An O atom (bonded to 2 In, 1 Ga and 1 Zn at 1.85 to 2.38 Å) in amorphous InGaZnO4 of low density (5.24 g/cm³) (defect-free, quenched sample 5) was studied in LAK on r2SCAN geometries (remark: such values missed their lab check; a learned potential made the glass), where its ¹⁷O C_Q equals 3.83 MHz.